Computed values

We ran r2SCAN+rVV10 on the band of the torsion of OH bonded to Si (mixed with the motion of the slab's own bonds; skeletal bend at Si bonded to four O; 5 modes per cell) on α-quartz SiO2(10-10) with 7.6 vicinal silanols per nm² (1.3 nm² supercell) (remark: not checked against measurements; less sure, as it couples to atoms that were held) and found that its infrared intensity (per cell, field normal to the surface) is 11 km/mol.
We ran DFT (PBEsol) on the band of the bend of GeH bonded to Ge and two Si (2 modes per cell) at the reacting site before the step Cl* + H* → HCl(g) (at two bonded surface atoms (Ge-Cl and Ge-H)) on H-terminated Si(110) (apart from the reaction site) (1.3 nm² supercell) (remark: not checked against measurements) and found that its infrared intensity (per cell, field normal to the surface) is 0.8 km/mol.